According to hybrid DFT (HSE06), a neutral arsenic-on-antimony antisite (As_Sb) in B₄PAs₂Sb (Pmm2) (32-atom cell, from the pure elements) (remark: doubtful: it includes the strain energy of another functional's geometry) has an E_f of -1.1 eV.

At the DFT (LDA) level, a neutral vacancy on the oxygen sublattice (V_O) (site 2 of 3) in SrPbSn₂O₆ (Imm2) (30-atom cell, from the pure elements) (remark: doubtful: it includes the strain energy of another functional's geometry) shows an E_f of 4.3 eV.

At the hybrid DFT (HSE06) level, a neutral vacancy on the zinc sublattice (V_Zn) (next to 1 Se and 3 Te) in HgZn₃SeTe₃ (Amm2) (32-atom cell, from the pure elements) (remark: doubtful: it includes the strain energy of another functional's geometry) shows an E_f of 2.7 eV.

At the DFT (r2SCAN) level, a neutral Mo-on-Se antisite (site 1 of 4) in TaMoS2Se2 (P3m1) (36-atom cell, from the pure elements) (remark: doubtful: it includes the strain energy of another functional's geometry) shows an E_f of 4.6 eV.

At the AM05 level, a neutral Se vacancy (next to 1 Ti and 2 Zr) in a sheet of ZrTi2Se6 (27-atom cell, from the pure elements) (remark: doubtful: it includes the strain energy of another functional's geometry) shows an E_f of 2.3 eV.

According to DFT (r2SCAN), a neutral vacancy on the zirconium sublattice (V_Zr) (3-fold site) in Zr₄Sb₂AsP (P3̄m1) (32-atom cell, from the pure elements) has an E_f of 3.7 eV.

According to SevenNet-0 (machine-learned potential), a neutral vacancy on the bromine sublattice (v_Br) in RbMnVBr₆ (P312) (27-atom cell, from the pure elements) has an E_f of 1.3 eV.

According to r2SCAN+rVV10, a neutral tin-on-germanium antisite (Sn_Ge) in SnGeTe₂ (Fdd2) (32-atom cell, from the pure elements) (remark: doubtful: it includes the strain energy of another functional's geometry) has an E_f of -0.5 eV.